DFT results

intermetallic Hf2ZrRh [P4/mmm] was studied in r2SCAN, where its calculated band gap with SOC equals 0.00 eV. Y2ScAu6 [C2/m] was studied in r2SCAN, where its orbital-resolved DOS at E_F for Y 4d (eV⁻¹ per Y atom) equals 0.87, its orbital-resolved DOS at E_F for Sc 3d (eV⁻¹ per Sc atom) equals 0.75 and its orbital-resolved DOS at E_F for Au 5d (eV⁻¹ per Au atom) equals 0.059.